{"compound": "Be-doped polar orthorhombic ZrO2 (Pca2₁) with Be on 3.12% of cation sites and charge-compensating vacancies on 1.56% of O sites", "system": "(001)-oriented film, ε = 0% (biaxial), one Zr31BeO63 special quasirandom structure, monodomain, x1 along the long cell axis, x3 along P referenced to fluorite", "method": "r2SCAN+rVV10", "remark": "not checked against measurements", "stiffness coefficient C11 [GPa]": 345, "stiffness coefficient C22 [GPa]": 359, "stiffness coefficient C33 [GPa]": 343, "stiffness coefficient C23 [GPa]": 109, "stiffness coefficient C13 [GPa]": 109, "stiffness coefficient C12 [GPa]": 140}
{"compound": "wurtzite Al0.83Sc0.17N with Lu on 12.5% of the cation sites", "system": "stress-free, one quasi-random Al34Sc8Lu6N48 cell, single domain", "method": "r²SCAN", "remark": "not checked against measurements", "stiffness coefficient C11 [GPa]": 305, "stiffness coefficient C12 [GPa]": 146, "stiffness coefficient C13 [GPa]": 127, "stiffness coefficient C33 [GPa]": 232, "stiffness coefficient C44 [GPa]": 101}
{"compound": "B and Gd co-doped wurtzite AlN (8.33% and 8.33% of cation sites, respectively)", "system": "unstressed single-domain crystal, disorder represented by a single Al40B4Gd4N48 quasirandom cell", "method": "GGA-PBEsol", "remark": "not checked against measurements", "stiffness coefficient C11 [GPa]": 299, "stiffness coefficient C12 [GPa]": 115, "stiffness coefficient C13 [GPa]": 117, "stiffness coefficient C33 [GPa]": 304, "stiffness coefficient C44 [GPa]": 92}
{"compound": "Ba-doped polar orthorhombic ZrO2 (Pca2₁) with Ba on 3.12% of cation sites and charge-compensating vacancies on 1.56% of O sites", "system": "(111)-oriented film, ε = +1% (biaxial), one Zr31BaO63 special quasirandom structure, monodomain, x1 along the long cell axis, x3 along P referenced to fluorite", "method": "r2SCAN+rVV10", "remark": "not checked against measurements", "stiffness coefficient C11 [GPa]": 326, "stiffness coefficient C22 [GPa]": 344, "stiffness coefficient C33 [GPa]": 349, "stiffness coefficient C23 [GPa]": 111, "stiffness coefficient C13 [GPa]": 93, "stiffness coefficient C12 [GPa]": 118}
{"compound": "Mg-doped polar orthorhombic HfO2 (Pca2₁) with Mg on 6.25% of cation sites and charge-compensating vacancies on 3.12% of O sites", "system": "(001)-oriented film, ε = +2% (biaxial), one Hf30Mg2O62 special quasirandom structure, monodomain, x1 along the long cell axis, x3 along P referenced to fluorite", "method": "GGA-PBEsol", "remark": "not checked against measurements", "stiffness coefficient C11 [GPa]": 269, "stiffness coefficient C22 [GPa]": 344, "stiffness coefficient C33 [GPa]": 352, "stiffness coefficient C23 [GPa]": 109, "stiffness coefficient C13 [GPa]": 82, "stiffness coefficient C12 [GPa]": 84}
{"compound": "polar orthorhombic (Pca21) ZrO2 with Y on 6.25% of the cation sites and compensating vacancies on 1.56% of the O sites", "system": "(001) film at 0% biaxial strain, one quasi-random Zr30Y2O63 cell, single domain, axis 1 the long one and 3 along the polarization as counted from fluorite", "method": "GGA-PBEsol", "remark": "not checked against measurements", "stiffness coefficient C11 [GPa]": 347, "stiffness coefficient C22 [GPa]": 363, "stiffness coefficient C33 [GPa]": 358, "stiffness coefficient C23 [GPa]": 125, "stiffness coefficient C13 [GPa]": 113, "stiffness coefficient C12 [GPa]": 143}
{"compound": "polar orthorhombic ZrO2 (space group Pca2_1) with 3.12% of the cations replaced by Al and 1.56% of the anions replaced by F", "system": "cell and ions relaxed to zero stress, single Zr31AlO63F SQS cell, single-domain state, 1 along the long axis, 3 along P measured from the fluorite phase", "method": "r²SCAN", "remark": "not checked against measurements", "stiffness coefficient C11 [GPa]": 327, "stiffness coefficient C22 [GPa]": 380, "stiffness coefficient C33 [GPa]": 379, "stiffness coefficient C23 [GPa]": 127, "stiffness coefficient C13 [GPa]": 95, "stiffness coefficient C12 [GPa]": 125}
{"compound": "silicon-doped HfO2 in the polar Pca2_1 phase, Si on 6.25% of cation sites", "system": "(111)-oriented film, ε = 0% (biaxial), one Hf30Si2O64 special quasirandom structure, monodomain, x1 along the long cell axis, x3 along P referenced to fluorite", "method": "GGA-PBEsol", "remark": "not checked against measurements", "stiffness coefficient C11 [GPa]": 292, "stiffness coefficient C22 [GPa]": 371, "stiffness coefficient C33 [GPa]": 370, "stiffness coefficient C23 [GPa]": 132, "stiffness coefficient C13 [GPa]": 86, "stiffness coefficient C12 [GPa]": 121}
{"compound": "In-doped wurtzite Ga0.75Sc0.25N with In on 2.08% of cation sites", "system": "unstressed single-domain crystal, disorder represented by a single Ga35Sc12InN48 quasirandom cell", "method": "r2SCAN+rVV10", "remark": "not checked against measurements", "stiffness coefficient C11 [GPa]": 298, "stiffness coefficient C12 [GPa]": 141, "stiffness coefficient C13 [GPa]": 120, "stiffness coefficient C33 [GPa]": 268, "stiffness coefficient C44 [GPa]": 80}
{"compound": "Gd,Ti-codoped polar orthorhombic (Pca2_1) HfO2 with Gd on 6.25% and Ti on 3.12% of the cation sites and compensating vacancies on 1.56% of the O sites", "system": "cell and ions relaxed to zero stress, single Hf29Gd2TiO63 SQS cell, single-domain state, 1 along the long axis, 3 along P measured from the fluorite phase", "method": "r2SCAN+rVV10", "remark": "not checked against measurements", "stiffness coefficient C11 [GPa]": 380, "stiffness coefficient C22 [GPa]": 397, "stiffness coefficient C33 [GPa]": 397, "stiffness coefficient C23 [GPa]": 133, "stiffness coefficient C13 [GPa]": 120, "stiffness coefficient C12 [GPa]": 151}
{"compound": "Sr-doped polar orthorhombic ZrO2 (Pca2₁) with Sr on 3.12% of cation sites and charge-compensating vacancies on 1.56% of O sites", "system": "(111)-oriented film, ε = -2% (biaxial), one Zr31SrO63 special quasirandom structure, monodomain, x1 along the long cell axis, x3 along P referenced to fluorite", "method": "r2SCAN+rVV10", "remark": "not checked against measurements", "stiffness coefficient C11 [GPa]": 400, "stiffness coefficient C22 [GPa]": 367, "stiffness coefficient C33 [GPa]": 349, "stiffness coefficient C23 [GPa]": 119, "stiffness coefficient C13 [GPa]": 126, "stiffness coefficient C12 [GPa]": 164}
{"compound": "titanium-doped HfO2 in the polar Pca2_1 phase, Ti on 9.38% of cation sites", "system": "cell and ions relaxed to zero stress, single Hf29Ti3O64 SQS cell, single-domain state, 1 along the long axis, 3 along P measured from the fluorite phase", "method": "HSE", "remark": "not checked against measurements", "stiffness coefficient C11 [GPa]": 272, "stiffness coefficient C22 [GPa]": 400, "stiffness coefficient C33 [GPa]": 394, "stiffness coefficient C23 [GPa]": 120, "stiffness coefficient C13 [GPa]": 63, "stiffness coefficient C12 [GPa]": 100}